First-principles data

[ωB97M-V//r2SCAN+rVV10] a-SiO2 with a surface OH coverage of 4.1 per nm², reaction Ru(tmm)(CO)3 → Ru(tmm)(CO)2* + CO (Ru(tmm)(CO)3 = tricarbonyl(trimethylenemethane)ruthenium) at a full inhibitor layer of 2,2,6,6-tetramethyl-3,5-heptanedione (enol) (bound by Hthd + OH* → C11H19O2* + H2O; 1.4 per nm²), less one molecule per cell,, 1.45 nm² cell (remark: not checked against measurements; from a constrained structure, not a true saddle; one patch of a glass that a learned potential made; the constraint may raise the top; the slab has a lower form): transition-state energy (relative to the separated reactants) = 1.37 eV, activation barrier (from the adsorbed state) = 2.25 eV, shift of the transition-state energy by the inhibitor (inhibited less uninhibited surface, each at its best site) = 0.53 eV
[optB88-vdW//r2SCAN+rVV10] pristine Ru(0001), reaction [C5H6O2]H* + HfCp(NMe2)3 → [C5H6O2]Hf(C5H5)(NMe2)2* + HNMe2 (HfCp(NMe2)3 = (cyclopentadienyl)tris(dimethylamido)hafnium) at a full inhibitor layer of acetylacetone (enol) (bound by Hacac → C5H7O2* + ½ H2; 2.5 per nm²), less one molecule per cell,, 1.57 nm² cell (remark: not checked against measurements): transition-state energy (relative to the separated reactants) = -1.01 eV, activation barrier (from the adsorbed state) = 0.24 eV, reaction energy (from the separated reactants to the adsorbed products) = -1.53 eV, reaction energy (from the separated reactants to the separated products) = -0.98 eV